Calculated properties

crystal, system, method, remark, result
amorphous InGaZnO₄, "O atom (bonded to 1 In, 1 Ga and 1 Zn; to 1 In, 1 Ga and 2 Zn without the defect; 2.31 Å from the defect) at interstitial H (charge -1; as a hydroxyl; nearest metals In at 2.5 Å, In at 2.5 Å, In at 2.6 Å, Zn at 2.9 Å and Ga at 3.1 Å)", LAK on r²SCAN geometries, "such values missed their lab check; a learned potential made the glass; metals trap two of the electrons, and in HSE06 such forms are almost never as stable as charge +1; includes a lasting rearrangement of the glass", oxygen-17 quadrupolar coupling C_Q 4.26 MHz
"amorphous mixed oxide of indium, gallium and zinc in the atomic proportions 4:2:3", "O atom (bonded to 1 In and 3 Zn; 3.49 Å from the defect) at interstitial H (charge +1; as a hydroxyl; nearest metals Ga at 2.3 Å, Zn at 2.4 Å, Ga at 2.8 Å, In at 3.1 Å and Zn at 3.2 Å)", HSE06 on r²SCAN geometries, such values missed their lab check; a learned potential made the glass, oxygen-17 quadrupolar coupling C_Q 2.77 MHz
amorphous In-Ga-Zn oxide (In:Ga:Zn = 2:1:1), "O atom (bonded to 3 In and 1 Zn; 2.87 Å from the defect) at interstitial H (charge -1; as a hydroxyl; nearest metals In at 2.6 Å, In at 2.6 Å, Ga at 2.6 Å, In at 3.0 Å and In at 3.1 Å)", HSE06 on r²SCAN geometries, "such values missed their lab check; a learned potential made the glass; it may ionize in a larger cell; metals trap two of the electrons, and in HSE06 such forms are almost never as stable as charge +1; includes a lasting rearrangement of the glass", oxygen-17 quadrupolar coupling C_Q -1.18 MHz
"amorphous mixed oxide of indium, gallium and zinc in the atomic proportions 10:1:1", "O atom (bonded to 3 In and 1 Zn at 1.91 to 2.22 Å), quenched sample no. 3, free of defects", HSE06 on r²SCAN geometries, such values missed their lab check; a learned potential made the glass, oxygen-17 quadrupolar coupling C_Q 1.90 MHz
"amorphous mixed oxide of indium, gallium and zinc in the atomic proportions 3:1:1", "O atom (bonded to 1 In, 1 Ga and 2 Zn; 2.92 Å from the defect) at an O vacancy holding two H (charge +2; as one H on metal and a hydroxyl; the missing O was bonded to 3 In; nearest metals In at 1.8 Å, In at 2.5 Å, In at 2.7 Å, Zn at 3.3 Å and In at 3.5 Å)", LAK on r²SCAN geometries, such values missed their lab check; a learned potential made the glass, oxygen-17 quadrupolar coupling C_Q -3.04 MHz
amorphous indium zinc oxide with an atomic In:Zn ratio of 1:3, "O atom (bonded to 1 In and 3 Zn; 2.84 Å from the defect) at an O vacancy holding one H (charge +1; as H on metal; the missing O was bonded to 1 In and 3 Zn; nearest metals Zn at 1.7 Å, In at 2.1 Å, Zn at 2.2 Å, Zn at 2.5 Å and Zn at 3.1 Å)", r2SCAN, such values missed their lab check; a learned potential made the glass, oxygen-17 quadrupolar coupling C_Q 2.89 MHz; electric field gradient asymmetry parameter 0.22
amorphous indium gallium oxide with an atomic In:Ga ratio of 3:1, "O atom (bonded to 2 In and 1 Ga; 2.67 Å from the defect) at an O vacancy holding one H (charge -1; as H on metal; the missing O was bonded to 3 In and 1 Ga; nearest metals Ga at 1.3 Å, In at 1.7 Å, In at 2.6 Å, In at 2.6 Å and In at 3.7 Å)", r2SCAN, "such values missed their lab check; a learned potential made the glass; metals trap two of the electrons, and in HSE06 such forms are almost never as stable as charge +1", oxygen-17 quadrupolar coupling C_Q 5.55 MHz; electric field gradient asymmetry parameter 0.32
amorphous indium zinc oxide with an atomic In:Zn ratio of 1:1, "O atom (bonded to 3 In and 1 Zn; 2.08 Å from the defect) at interstitial H (charge -1; as a hydroxyl; nearest metals Zn at 2.7 Å, In at 2.7 Å, In at 2.8 Å, Zn at 2.8 Å and In at 3.0 Å)", r2SCAN, "such values missed their lab check; a learned potential made the glass; it may ionize in a larger cell; metals trap two of the electrons, and in HSE06 such forms are almost never as stable as charge +1; includes a lasting rearrangement of the glass", oxygen-17 quadrupolar coupling C_Q 1.90 MHz; electric field gradient asymmetry parameter 0.51
amorphous indium zinc oxide with an atomic In:Zn ratio of 1:2, "O atom (bonded to 2 In and 2 Zn; 2.97 Å from the defect) at interstitial H (charge +1; as a hydroxyl; nearest metals Zn at 2.5 Å, Zn at 2.5 Å, In at 2.7 Å, In at 2.9 Å and Zn at 3.1 Å)", LAK on r²SCAN geometries, such values missed their lab check; a learned potential made the glass; includes a lasting rearrangement of the glass, oxygen-17 quadrupolar coupling C_Q -1.96 MHz